bare Ru(0001), C atom (bonded to H and 2 C, and to Ru of the surface; one of 4 alike) of intact adsorbed NiCp2, coverage 0.99 per nm² / PBEsol ΔSCF on r2SCAN+rVV10 geometries (remark: not checked against measurements; partly dissociated, with a bond stretched by over 18%) / C 1s BE shift from C with 4 bonded H neighbors in CH₄ vapor (WF of the adsorbate-free surface added) -1.66 eV
TiN(111), with a full layer of NH in the places of the next N, C atom (in C2H6Al; bonded to 3 H and Al; one of 2 alike) of the adsorbed product of the step N-H* + AlMe3 → N-AlMe2* + CH4, coverage 1.08 per nm² / r2SCAN ΔSCF on r2SCAN+rVV10 geometries (remark: not checked against measurements; an idealized termination; the product may have lower forms; the hole is probably overscreened in this small cell) / ΔBE(C 1s) vs. C bonded to 3 H and Al in AlMe3(g) (adsorbate-free surface work function added) -3.05 eV / final-state (screening) part of the C 1s shift (relative to C bonded to 3 H and Al in gaseous AlMe3, after adding the adsorbate-free surface's work function) -1.62 eV
0.25 ML O(fcc)/Ir(111)-(2×2), C atom (bonded to 3 H and N; C-N 1.46 Å; one of 3 alike) of intact adsorbed Al(NMe2)3, areal coverage of 0.98 per square nanometer / PBEsol ΔSCF on r2SCAN+rVV10 geometries (remark: not checked against measurements) / core-level C 1s binding-energy shift (relative to C bonded to 3 H and N in gaseous Al(NMe2)3, after adding the adsorbate-free surface's work function) 0.05 eV
bare NiSi(010), in the setting Pnma, whose b is the shortest axis, C atom (bonded to 3 H and N; C-N 1.48 Å; one of 2 alike) of intact adsorbed Ta(NMe2)5, coverage 0.44 per nm² / RPBE ΔSCF on r2SCAN+rVV10 geometries (remark: not checked against measurements; the thin slab distorts; the surface is metastable, as it has a lower form; at best metastable, as a reacted form is lower) / C 1s binding energy plus the adsorbate-free surface's work function, minus the 1s binding energy of C bonded to 3 H and N in gas-phase Ta(NMe2)5 -0.47 eV